Computed values

rhombohedral CsSbTeSe (R3m)
functional: r²SCAN+rVV10
E_form: -0.70 eV/atom

monoclinic Li4HgTeO6 (C2)
functional: r2SCAN meta-GGA
E_form: -1.59 eV/atom